Simulation summary

* intermetallic Ag2Pd4Al (space group P1): revTPSS (remark: doubtful: it includes the strain energy of another functional's geometry) mixing energy relative to Ag6Al and Pd6Al in the R-3 structure -43.67 meV/atom
* intermetallic AgPd5Al (space group P1): WC (remark: doubtful: it includes the strain energy of another functional's geometry) mixing energy relative to Ag6Al and Pd6Al in the R-3 structure -21.32 meV/atom